DFT results

| compound | space group | functional | average volume per atom [Å³ per atom] |
|---|---|---|---|
| Cu3SiO3 | P1, no. 1 | r²SCAN | 12.9 |
| NiSb2Te5 | P1, no. 1 | r2SCAN+rVV10 | 29.8 |